DFT results

r2SCAN meta-GGA run on WMoN (space group P2/m) finished: density of states within about 0.2 eV of the Fermi level = 0.525 states/eV per atom